DFT results

| Formula | Space group | System | Method | Result |
|---|---|---|---|---|
| TaMo3 | #63 | - | DFT (r2SCAN) | density of states within about 0.2 eV of the Fermi level 0.461 states/eV per atom |
| TiW2C2 | #71 | using the TiV2C2 cell parameters | r²SCAN+D3(BJ) | density of states within about 0.2 eV of the Fermi level 0.509 states/eV per atom; Drude plasma energy (mean over directions) 5.208 eV; resistivity times mean free path, ρλ (mean over directions) 9.296 10⁻¹⁶ Ω m² |
| VWCN | #166 | - | DFT (r2SCAN) | density of states within about 0.2 eV of the Fermi level 0.504 states/eV per atom |
| NbMoS3Se | #156 | -0.75% [11-20] uniaxial strain | HSE06+D3(BJ) | density of states within about 0.2 eV of the Fermi level 0.353 states/eV per atom; energy relative to the unstrained cell 0.636 meV/atom; uniaxial stress, positive in tension -1.608 GPa |
| TaNb | #227 | - | TM | density of states within about 0.2 eV of the Fermi level 1.393 states/eV per atom; mean Fermi velocity 5.439 10⁵ m/s |
| MnFe2Al3 | #123 | - | HLE17 | density of states within about 0.2 eV of the Fermi level 0.826 states/eV per atom; spin polarisation near the Fermi level -60.91 %; largest spin moment on one atom 3.347 μB |
| Zr3S3Se2Te | #156 | - | DFT-LDA | density of states within about 0.2 eV of the Fermi level 0.207 states/eV per atom |
| Pb3Te4 | R-3m | - | DFT-LDA | density of states within about 0.2 eV of the Fermi level 0.669 states/eV per atom |
| Hf3C2N | P-3m1 | - | HSE12s+SOC | density of states within about 0.2 eV of the Fermi level 0.127 states/eV per atom |
| LaAg3Al2 | #191 | - | DFT (PBEsol) | density of states within about 0.2 eV of the Fermi level 0.533 states/eV per atom; Drude plasma energy (mean over directions) 4.249 eV; Drude plasma energy (in the basal plane) 3.869 eV; Drude plasma energy (along c) 4.922 eV; resistivity times mean free path, ρλ (mean over directions) 14.51 10⁻¹⁶ Ω m²; resistivity times mean free path, ρλ (in the basal plane) 16.72 10⁻¹⁶ Ω m² |
| Ta2NbCN2 | Pm | +3% shear strain between [100] and [010] | hybrid DFT (HSE06) | density of states within about 0.2 eV of the Fermi level 0.167 states/eV per atom; energy relative to the unstrained cell 5.385 meV/atom; shear stress 4.925 GPa |
| FeCo2PdN | #123 | applied [110]–[001] shear of +1.12% | SCAN | density of states within about 0.2 eV of the Fermi level 0.555 states/eV per atom; spin polarisation near the Fermi level -74.88 %; largest spin moment on one atom 3.027 μB |